With r2SCAN meta-GGA, we obtain for a periodically ordered alloy containing 1 Ge_Si per 2 Si lattice sites in silicon (Si) (#227) (neutral SiGe supercell, space group F$\bar{4}$3m, uniaxial tension along [111], all other stress components relaxed) a distance between the Si-Ge neighbours that the load stretches most (at 12.5% tensile strain) of 2.655 Å, a distance between the Si-Ge neighbours that the load stretches most (at 15% tensile strain) of 2.724 Å, a distance between the Si-Ge neighbours that the load stretches most (at 17.5% tensile strain) of 2.799 Å, a distance between the Si-Ge neighbours that the load stretches most (at 20% tensile strain) of 2.877 Å and a distance between the Si-Ge neighbours that the load stretches most (at 22.5% tensile strain) of 2.972 Å.